Calculated properties

According to LDA, In₃AlN₄ (space group P4̄3m, cubic) has a bulk modulus B0 of 158 GPa. According to LDA+SOC, a slab cut parallel to the (112̄0) plane of HfSe (around 9 angstroms thick, outermost selenium swapped out for tellurium) has an average DOS within approximately ±0.2 eV of the Fermi level of 0.659 states/eV per atom. According to r2SCAN, the neutral point defect Cuᵢ in β-Ag₂Te (space group P2₁/c, monoclinic) (supercell of 24 atoms) has a maximum host-atom displacement of 0.351 Å. According to PBEsol, a slab cut parallel to the (101̄0) plane of CrTe (approximately 10 Å thick) has a net magnetization of 1.86 Bohr magnetons per atom. At the PBE level, Zr₃HfO₈ (space group I4̄2m, tetragonal) shows an enthalpy of mixing ΔH_mix from the P42/nmc end members HfO₂ and ZrO₂ of 0.621 meV atom⁻¹. At the MACE-MPA-0 (machine-learned potential) level, the (11-20) surface of RuNiSi4 (space group R-3m) (5.8 Å film) shows a γ_surf of 1.24 J m-2. According to PBE, the neutral point defect Scᵢ in Au₃Sc (space group P6₃/mmc, hexagonal) (supercell of 24 atoms) has an average DOS within approximately ±0.4 eV of the Fermi level of 0.512 states/eV per atom. At the PET-OMat-S (machine-learned potential) level, the point defect Ge_Bi (site 2 of 3) in Bi₃SbTe₆ (space group R3m, rhombohedral) (substitution level 1/12) (remark: doubtful: it includes the strain energy of another functional's geometry) shows a substitution energy E_sub of 0.52 eV.